Computed values

## monoclinic In5AlP6 [Cm, monoclinic], -3% strain along the [001] axis, no transverse cell relaxation
GGA-PBEsol results
mean distance to the nearest neighbour: 2.454 Å
shortest distance from P to its first shell of neighbours: 2.347 Å
longest distance from P to its first shell of neighbours: 2.535 Å

## VRu2NbO8 [Pm], on the lattice of VTa2NbO8
GGA-PBEsol results
mean distance to the nearest neighbour: 1.918 Å
mean distance from the Ru site to its 6 nearest neighbours: 2.022 Å

## trigonal Nb4RuAlC2 [P-3m1, trigonal], strained +2.25% in shear between [0001] and [11-20]
r2SCAN meta-GGA results
mean distance to the nearest neighbour: 2.326 Å
shortest distance from C to its first shell of neighbours: 2.172 Å
longest distance from C to its first shell of neighbours: 2.190 Å

## cubic ordered Mg0.75Cd0.25Te [P-43m, cubic], strained +2.25% in shear between [001] and [110]
GGA-PBE results
mean distance to the nearest neighbour: 2.817 Å
shortest distance from Cd to its first shell of neighbours: 2.862 Å
longest distance from Cd to its first shell of neighbours: 2.875 Å

## orthorhombic NiRu [Pmm2, orthorhombic], constrained to the NiFe lattice
GGA-PBEsol results
mean distance to the nearest neighbour: 2.460 Å
mean distance from the Ru site to its 12 nearest neighbours: 2.499 Å

## monoclinic ordered Ta0.5Nb0.5P2 [Cm, monoclinic], +3.6% strain along the [100] axis, no transverse cell relaxation
GGA-PBEsol results
mean distance to the nearest neighbour: 2.480 Å
shortest distance from Nb to its first shell of neighbours: 2.570 Å
longest distance from Nb to its first shell of neighbours: 3.246 Å

## InGaS3, sheet
GGA-PBE results
mean distance to the nearest neighbour: 2.381 Å
height between the outermost atoms: 6.128 Å
lattice constant a: 3.802 Å
mean distance from the S site to its first shell of neighbours: 2.433 Å

## rhombohedral cadmium tin nitride [R3m, rhombohedral], constrained to the ZnSnN2 lattice
GGA-PBE results
mean distance to the nearest neighbour: 2.025 Å
mean distance from the Cd site to its 4 nearest neighbours: 2.127 Å

## cubic Si7C [P-43m, cubic], -4.5% (001) biaxial strain, out-of-plane dimension fixed
r2SCAN meta-GGA results
mean distance to the nearest neighbour: 2.062 Å
shortest distance from C to its first shell of neighbours: 1.944 Å
longest distance from C to its first shell of neighbours: 1.944 Å

## CoAgCu [P3m1], +1.5% shear strain between [11-20] and [0001]
GGA-PBEsol results
mean distance to the nearest neighbour: 2.525 Å
shortest distance from Ag to its first shell of neighbours: 2.639 Å
longest distance from Ag to its first shell of neighbours: 2.739 Å

## tetragonal Na2HgI4 [I-4, tetragonal], constrained to the Ag2HgI4 lattice
r2SCAN meta-GGA results
mean distance to the nearest neighbour: 2.851 Å
mean distance from the Na site to its 4 nearest neighbours: 2.959 Å

## tetragonal scandium tantalate [P-4m2, tetragonal], at p = 5 GPa
DFT-LDA results
remark: doubtful
mean distance to the nearest neighbour: 1.990 Å
shortest distance from Ta to its first shell of neighbours: 1.958 Å
longest distance from Ta to its first shell of neighbours: 1.958 Å

## monoclinic ordered In0.5Al0.5Sb [Cm, monoclinic], constrained to the InGaSb2 lattice
GGA-PBE results
mean distance to the nearest neighbour: 2.861 Å
mean distance from the Al site to its 5 nearest neighbours: 2.902 Å

## orthorhombic Ge2CO6 [C222, orthorhombic], constrained to the Si2CO6 lattice
GGA-PBE results
mean distance to the nearest neighbour: 1.511 Å
mean distance from the Ge site to its 4 nearest neighbours: 1.704 Å

## cubic ordered Ba0.5Sr0.5HfO3 [Fm-3m, cubic], constrained to the BaSrTi2O6 lattice
GGA-PBE results
mean distance to the nearest neighbour: 2.157 Å
mean distance from the Hf site to its 6 nearest neighbours: 1.992 Å

## monoclinic TaW6Mo [P2/m, monoclinic], +2% (001) biaxial strain, out-of-plane dimension fixed
GGA-PBEsol results
mean distance to the nearest neighbour: 2.730 Å
shortest distance from Ta to its first shell of neighbours: 2.782 Å
longest distance from Ta to its first shell of neighbours: 2.799 Å

## BiSb3S6, sheet, +0.8% biaxial strain in its plane
DFT-LDA results
mean distance to the nearest neighbour: 2.636 Å
height between the outermost atoms: 6.432 Å
longest distance from S to its first shell of neighbours: 2.995 Å

## hollandite-type KRu4O8, +1% strain along the [001] axis, no transverse cell relaxation
GGA-PBE results
mean distance to the nearest neighbour: 2.044 Å
shortest distance from Ru to its first shell of neighbours: 1.937 Å
longest distance from Ru to its first shell of neighbours: 2.066 Å

## WZ gallium arsenide, strained +2.25% in shear between [11-20] and [1-100]
r2SCAN meta-GGA results
mean distance to the nearest neighbour: 2.443 Å
shortest distance from As to its first shell of neighbours: 2.443 Å
longest distance from As to its first shell of neighbours: 2.463 Å

## tetragonal CuZnCl4 [P-4m2, tetragonal], -2.25% (001) biaxial strain, out-of-plane dimension fixed
PBE+D3(BJ) results
mean distance to the nearest neighbour: 2.254 Å
shortest distance from Cu to its first shell of neighbours: 2.236 Å
longest distance from Cu to its first shell of neighbours: 2.236 Å

## tetragonal ordered Hf0.5Zr0.5O2 [P-4m2, tetragonal], +2.4% (001) biaxial strain, out-of-plane dimension fixed
GGA-PBEsol results
mean distance to the nearest neighbour: 2.087 Å
shortest distance from O to its first shell of neighbours: 2.082 Å
longest distance from O to its first shell of neighbours: 2.092 Å

## orthorhombic V2W5N7 [Amm2, orthorhombic], strained +1.5% in shear between [010] and [001]
GGA-PBE results
mean distance to the nearest neighbour: 2.149 Å
shortest distance from V to its first shell of neighbours: 2.137 Å
longest distance from V to its first shell of neighbours: 2.159 Å

## tetragonal YAsGa4Al2N8 [I-4m2, tetragonal], constrained to the YScGa4Al2N8 lattice
GGA-PBE results
mean distance to the nearest neighbour: 1.965 Å
mean distance from the As site to its 4 nearest neighbours: 2.150 Å

## trigonal Cs3BiSbBr9 [P3m1, trigonal], strained +2.25% in shear between [11-20] and [1-100]
GGA-PBEsol results
mean distance to the nearest neighbour: 3.000 Å
shortest distance from Sb to its first shell of neighbours: 2.653 Å
longest distance from Sb to its first shell of neighbours: 2.928 Å